First-principles data

When the reaction O-Ni(iPr-amd)* + H2S → O-Ni(SH)* + HiPr-amd (co-reactant's ligand exchange; following O-H* + Ni(iPr-amd)2 → O-Ni(iPr-amd)* + HiPr-amd; the grafted Ni is bonded to one O and one OH of the surface; iPr-amd = N,N'-diisopropylacetamidinato) on low-cristobalite SiO2(101) with 4.9 single silanol groups per square nanometre (1.63 nm² cell) is calculated with transition-state theory on ωB97M-V//r2SCAN+rVV10 (remark: r2SCAN+rVV10 missed its lab check on barriers; a lower path may exist; a spin crossing wasn't calculated; the reference surface isn't in its lowest form; the reference surface relaxed to a lower form), the log10 k_ads→TS (k in s⁻¹) at 300 °C is 5.2 and the log10 k_ads→TS (k in s⁻¹) at 400 °C is 6.2.